When the transition state of the gas-phase ligand exchange MoOF4 + BCl3 → MoOClF3 + BCl2F (singlet path, step 1 of 2) is calculated with ωB97X-D3(BJ), the r(B–F) for the bond made in the reaction is 1.81 Å and the Mayer bond order of the B–F bond formed in the reaction is 0.39.